Computed values

## α-cristobalite SiO2(101) with 4.9 Q³ silanols per nm², bis(ethylcyclopentadienyl)ruthenium adsorbed on a full inhibitor layer of (dimethylamino)trimethylsilane (bound by SiMe3(NMe2) + H* → SiC3H9* + C2H7N; 2.5 per nm²), less one molecule per cell,, 1.63 nm² cell, gas at 10 Pa
transition-state theory on HSE06-D3(BJ)//r²SCAN+rVV10 results
remark: not checked against measurements; with estimated vibrations
log10 of the equilibrium fractional coverage by the intact molecule at 250 °C, ignoring reactions: -6.7

## amorphous Si3N4 film surface with NH2 and NH site densities of 4.3 and 4.3 nm⁻², respectively, bis(tert-butylimido)bis(dimethylamido)molybdenum adsorbed on a full inhibitor layer of acetic acid (bound by AcOH + NH2* → C2H3O2* + NH3; 4.3 per nm²), 1.16 nm² cell, gas at 10 Pa
transition-state theory on ωB97M-V//r²SCAN+rVV10 results
remark: not checked against measurements; crowded by its periodic images; one patch of a glass that a learned potential made; the slab has a lower form; with estimated vibrations
log10 of the equilibrium fractional coverage by the intact molecule at 250 °C, ignoring reactions: -6.4

## hexagonal La2O3(0001) surface with a hydroxyl density of 10.0 OH/nm², aniline adsorbed, 1.20 nm² cell, gas at 10 Pa
transition-state theory on optB88-vdW//r²SCAN+rVV10 results
remark: not checked against measurements; includes a rearrangement of the surface; the slab has a lower form; the surface has many forms, and lower ones may exist
log10 of the equilibrium fractional coverage by the intact molecule at 250 °C, ignoring reactions: -3.7

## unpassivated, adsorbate-free p(2x2) Si0.5Ge0.5(100) with buckled surface dimers, methylsilane adsorbed, 1.22 nm² cell, gas at 10 Pa
transition-state theory on HSE06-D3(BJ)//r²SCAN+rVV10 results
remark: not checked against measurements; one random arrangement of the alloy
log10 of the equilibrium fractional coverage by the intact molecule at 250 °C, ignoring reactions: -4.9

## amorphous TiO2 surface with an OH density of 4.1 nm⁻², bis(ethylcyclopentadienyl)ruthenium adsorbed on a full inhibitor layer of (dimethylamino)trimethylsilane (bound by SiMe3(NMe2) + H* → SiC3H9* + C2H7N; 3.4 per nm²), 1.46 nm² cell, gas at 10 Pa
transition-state theory on HSE06-D3(BJ)//r²SCAN+rVV10 results
remark: not checked against measurements; one patch of a glass that a learned potential made; with estimated vibrations
log10 of the equilibrium fractional coverage by the intact molecule at 250 °C, ignoring reactions: -7.7

## clean copper (111) surface, 1,3-dimethylimidazol-2-ylidene adsorbed, 0.88 nm² cell, gas at 10 Pa
transition-state theory on optB88-vdW//r²SCAN+rVV10 results
remark: not checked against measurements
log10 of the equilibrium fractional coverage by the intact molecule at 250 °C, ignoring reactions: 0.0

## clean molybdenum (110) surface, tricarbonyl(trimethylenemethane)ruthenium adsorbed on a full inhibitor layer of trimethoxy(propyl)silane (bound by Si(nPr)(OMe)3 → SiC5H13O2* + CH2O* + ½ H2; 2.0 per nm²), 1.54 nm² cell, gas at 10 Pa
transition-state theory on rev-vdW-DF2//r²SCAN+rVV10 results
remark: not checked against measurements; with estimated vibrations
log10 of the equilibrium fractional coverage by the intact molecule at 250 °C, ignoring reactions: -8.8

## clean tungsten (110) surface, bis(tert-butylimido)bis(dimethylamido)molybdenum adsorbed on a full inhibitor layer of aniline (bound by aniline → C6H6N* + ½ H2; 2.0 per nm²), less one molecule per cell,, 1.48 nm² cell, gas at 10 Pa
transition-state theory on rev-vdW-DF2//r²SCAN+rVV10 results
remark: not checked against measurements; with estimated vibrations
log10 of the equilibrium fractional coverage by the intact molecule at 250 °C, ignoring reactions: 0.0

## amorphous HfO2 surface with an OH density of 6.7 nm⁻², tetrakis(tert-butoxo)hafnium adsorbed on a full inhibitor layer of ethanol (bound by EtOH + OH* → C2H5O* + H2O; 5.9 per nm²), 1.19 nm² cell, gas at 10 Pa
transition-state theory on rev-vdW-DF2//r²SCAN+rVV10 results
remark: not checked against measurements; crowded by its periodic images; one patch of a glass that a learned potential made; with estimated vibrations
log10 of the equilibrium fractional coverage by the intact molecule at 250 °C, ignoring reactions: -9.0

## bare cubic TaN(100), distorted, HfI4 adsorbed, 1.54 nm² cell, gas at 10 Pa
transition-state theory on r²SCAN+rVV10 results
remark: not checked against measurements; a structure isn't fully relaxed; the ideal slab's distortion is peculiar to this cell
log10 of the equilibrium fractional coverage by the intact molecule at 250 °C, ignoring reactions: 0.0

## clean ruthenium (0001) surface, tetrakis(dimethylamido)hafnium adsorbed on a full inhibitor layer of 1,3-dimethylimidazol-2-ylidene (bound by IMe → C5H7N2* + ½ H2; 3.8 per nm²), less one molecule per cell,, 1.57 nm² cell, gas at 10 Pa
transition-state theory on optB88-vdW//r²SCAN+rVV10 results
remark: not checked against measurements; with estimated vibrations
log10 of the equilibrium fractional coverage by the intact molecule at 250 °C, ignoring reactions: -4.4

## amorphous Ta2O5 surface with an OH density of 4.7 nm⁻², acetylacetone (enol) adsorbed, 1.27 nm² cell, gas at 10 Pa
transition-state theory on ωB97M-V//r²SCAN+rVV10 results
remark: not checked against measurements; one patch of a glass that a learned potential made; the slab has a lower form
log10 of the equilibrium fractional coverage by the intact molecule at 250 °C, ignoring reactions: -1.7

## amorphous MoO3 with 4.1 OH/nm² (model of the native oxide on Mo), bis(acetylacetonato)dioxomolybdenum adsorbed, 1.46 nm² cell, gas at 10 Pa
transition-state theory on r²SCAN+rVV10 results
remark: not checked against measurements; one patch of a glass that a learned potential made
log10 of the equilibrium fractional coverage by the intact molecule at 250 °C, ignoring reactions: 0.0

## amorphous Al2O3 surface with an OH density of 7.2 nm⁻², trimethylaluminium adsorbed on a full inhibitor layer of acetic acid (bound by AcOH + OH* → C2H3O2* + H2O; 5.4 per nm²), 1.11 nm² cell, gas at 10 Pa
transition-state theory on optB88-vdW//r²SCAN+rVV10 results
remark: not checked against measurements; one patch of a glass that a learned potential made; the reference layer relaxed to a lower form; the slab has a lower form; with estimated vibrations
log10 of the equilibrium fractional coverage by the intact molecule at 250 °C, ignoring reactions: -2.3

## amorphous WO3 with 4.1 × 10¹⁴ OH/cm² (model of W native oxide), bis(dimethylamino)dimethylsilane adsorbed, 1.46 nm² cell, gas at 10 Pa
transition-state theory on HSE06-D3(BJ)//r²SCAN+rVV10 results
remark: not checked against measurements; one patch of a glass that a learned potential made
log10 of the equilibrium fractional coverage by the intact molecule at 250 °C, ignoring reactions: -9.1

## native cobalt oxide, modelled as wurtzite CoO(0001) with 5.7 bridging OH/nm², bis(ethylcyclopentadienyl)ruthenium adsorbed on a full inhibitor layer of acetylacetone (enol) (bound by Hacac + OH* → C5H7O2* + H2O; 2.8 per nm²), 1.40 nm² cell, gas at 10 Pa
transition-state theory on optB88-vdW//r²SCAN+rVV10 results
remark: not checked against measurements; this method nearly closes the oxide's gap; with estimated vibrations
log10 of the equilibrium fractional coverage by the intact molecule at 250 °C, ignoring reactions: -5.4